DFT results

| Compound | Space group | Case | Theory | Remark | Result |
|---|---|---|---|---|---|
| AlIn3Rh4 | P4/mmm, No. 123 | - | r²SCAN | - | heat of formation -0.66 eV/atom |
| SnCoSc | Pnma, No. 62 | - | r2SCAN+DMFT at 600 K with a fixed double counting, paramagnetic | - | Eg (DMFT, paramagnetic) 0.0 eV; DMFT mass enhancement 1.42; Sommerfeld constant per formula unit calculated within DMFT 4.8 mJ/(mol K²); largest single-axis instantaneous local moment from dynamical mean-field theory 1.43 Bohr magnetons; maximum single-axis long-lived local moment of the paramagnetic phase from DMFT 0.26 Bohr magnetons |
| Ru5MnTi6 | Immm, No. 71 | (1 2 1) surface, non-spin-polarized | r²SCAN | - | surface formation energy 3.07 J m⁻² |
| FeO | I4/mmm | - | r2SCAN+U | - | net magnetization 0.00 Bohr magnetons per atom |
| ZnAsP | I2_12_12_1, No. 24 | - | r²SCAN | - | heat of formation -0.17 eV/atom |
| magnesium metaborate (MgB2O4) | C2/c, No. 15 | - | r2SCANh | - | calculated electronic band gap 8.69 eV |
| Cu3Ti3S8 | R-3m | (01-15) surface | r²SCAN | perhaps lowered by a distortion | surface formation energy 0.43 J m⁻² |
| K2Pb2Se3 | C2/c | (010) surface | r2SCAN+rVV10 | - | surface formation energy 0.30 J m⁻² |
| La2Te2S | Pnma, No. 62 | - | HSE | - | calculated electronic band gap 0.71 eV |
| Bi2O2(SO4) | C2/c | (110) surface | r2SCAN+rVV10 | - | surface formation energy 0.64 J m⁻² |
| Mn2LuGe2 | I4/mmm, No. 139 | - | r²SCAN | - | heat of formation -0.50 eV/atom |
| BeZn3Se4 | P-43m, No. 215 | - | r2SCAN+rVV10 | - | heat of formation -0.84 eV/atom |
| Bi2MgTe4 | R-3m | - | HSE | - | calculated minimum vertical gap between the valence and conduction bands 1.18 eV; calculated Eg (with SOC) 0.12 eV |
| VMgBiO5 | P2_1/c, No. 14 | - | r2SCAN+U | - | bulk elastic modulus 79 GPa |
| Sc2Ge2O7 | Fd-3m | - | G0W0 with spin-orbit coupling | - | calculated electronic band gap 6.43 eV |
| orthorhombic ZnSiN2 | Pna21 | - | HSE | - | calculated electronic band gap 4.85 eV |